r2SCAN gives Fe6Co5Ni [Cmmm, No. 65] (biaxially strained by +0.5% in the (001) plane) a magnetization M of 2.3 Bohr magnetons per atom. PBEsol predicts that a nanosheet of CrTaSe4 (uniaxial strain of -0.8% parallel to the shortest primitive vector) has a magnetization M of 0.4 Bohr magnetons per atom.